DFT-LDA predicts that the (010) surface of MnFe4PtNi2 [Cm] (5.4 Å film) (remark: doubtful: it includes the strain energy of another functional's geometry) has an E_surf of 2.95 J m-2.
HSE06 hybrid DFT gives Zr₂TiGa₂(100) [P4/mbm, #127] (3.5 Å thick film) (remark: doubtful: it includes the strain energy of another functional's geometry) an E_surf of 2.14 J m-2.
HSE06 hybrid DFT predicts that NbW₄Mo(100) [C2/m, #12] (7.8 Å thick film) (remark: doubtful: it includes the strain energy of another functional's geometry) has an E_surf of 3.90 J m-2.
r2SCAN+D3(BJ)-ATM gives YZr₅In₆(001) [Immm, #71] (20.0 Å thick film) (remark: doubtful: it includes the strain energy of another functional's geometry) an E_surf of 1.56 J m-2.
DFT (PBEsol) predicts that the (10-11) surface of AgSnBi [R-3m] (11.5 Å film) has an E_surf of 0.49 J m-2.
HISS predicts that MgMnF₄(001) [C2/c, #15] (7.3 Å thick film) (remark: doubtful: it includes the strain energy of another functional's geometry) has an E_surf of 0.58 J m-2.
r2SCAN meta-GGA gives the (010) surface of Cd3Se2Te [Fdd2] (13.2 Å film) an E_surf of 0.30 J m-2.
r2SCAN meta-GGA gives CaAuIn(100) [Pnma, #62] (7.3 Å thick film) an E_surf of 0.91 J m-2.
DFT (PBEsol) gives GaAl₃P₂As₂(11-20) [P3m1, #156] (9.8 Å thick film) an E_surf of 0.77 J m-2.
HSE12s predicts that PtPdTeSe₃(010) [Pc, #7] (18.0 Å thick film) (remark: doubtful: it includes the strain energy of another functional's geometry) has an E_surf of 0.87 J m-2.
DFT (PBEsol) predicts that CaRuSn(100) [P4/nmm, #129] (11.3 Å thick film) has an E_surf of 1.26 J m-2.
SevenNet-l3i5 (machine-learned potential) predicts that a (100)-oriented surface of CoGe (cobalt monogermanide) [Pnma, #62] (8.0 Å thick film) has an E_surf of 1.72 J m-2.
DFT (PBEsol) predicts that Co₂AgAl₄(11-20) [R3m, #160] (5.6 Å thick film) has an E_surf of 1.51 J m-2.
rev-vdW-DF2 predicts that InGa₃BP₅(11-20) [R3m, #160] (3.8 Å thick film) (remark: doubtful: it includes the strain energy of another functional's geometry) has an E_surf of 0.55 J m-2.
HSE03 predicts that the (100) surface of HgZn4Te5 [Imm2] (6.5 Å film) (remark: doubtful: it includes the strain energy of another functional's geometry) has an E_surf of 0.25 J m-2.
DFT (PBEsol) gives the (110) surface of Ta2NbWC4 [P4mm] (8.8 Å film) an E_surf of 1.71 J m-2.
SevenNet-l3i5 (machine-learned potential) gives Zr₂Co₂Au(100) [P4/mbm, #127] (3.4 Å thick film) an E_surf of 1.71 J m-2.
HISS predicts that Ga₂SiSe(110) [I-42d, #122] (4.0 Å thick film) (remark: doubtful: it includes the strain energy of another functional's geometry) has an E_surf of 0.60 J m-2.
DFT-LDA gives MgGaAs(100) [C2, #5] (11.1 Å thick film) (remark: doubtful: it includes the strain energy of another functional's geometry) an E_surf of 0.65 J m-2.
DFT (PBEsol) predicts that Nb₂Ni₇(001) [C2/m, #12] (11.7 Å thick film) has an E_surf of 2.67 J m-2.
r2SCAN meta-GGA gives CaLa₂Ni₄Ga₂(010) [C2/m, #12] (6.2 Å thick film) an E_surf of 1.24 J m-2.
r2SCAN meta-GGA predicts that the (10-10) surface of Mg6RhBi2 [P-62m] (14.0 Å film) has an E_surf of 0.43 J m-2.
MACE-MPA-0 (machine-learned potential) predicts that the (11-20) surface of Mg7Pd2Ag [P3m1] (9.2 Å film) has an E_surf of 0.63 J m-2.
r2SCAN meta-GGA gives the (010) surface of Mg2CdHgSe4 [Cm] (6.4 Å film) an E_surf of 0.43 J m-2.
vdW-DF3-opt2 predicts that the (010) surface of YTaN2O [Pmc21] (18.4 Å film) (remark: doubtful: it includes the strain energy of another functional's geometry) has an E_surf of 1.08 J m-2.
r2SCAN meta-GGA predicts that CuPS(010) [Pnma, #62] (3.5 Å thick film) has an E_surf of 0.42 J m-2.
DFT (PBEsol) gives RhInBi(110) [F-43m, #216] (6.8 Å thick film) an E_surf of 0.84 J m-2.
PET-OMat-S (machine-learned potential) predicts that BaZnGe₃(100) [I4mm, #107] (9.4 Å thick film) has an E_surf of 0.43 J m-2.
r2SCAN meta-GGA gives the (001) surface of CsF2 [I4/mmm] (17.8 Å film) an E_surf of 0.14 J m-2.
r2SCAN meta-GGA predicts that Ca₂Cu₂Sn(010) [C2/c, #15] (8.4 Å thick film) has an E_surf of 0.85 J m-2.
EAM (force field) predicts that the (010) surface of MoPt5 [Cmmm] (17.7 Å film) has an E_surf of 2.12 J m-2.
PET-OMat-S (machine-learned potential) gives K₅AuP₂(11-20) [R-3m, #166] (13.9 Å thick film) an E_surf of 0.29 J m-2.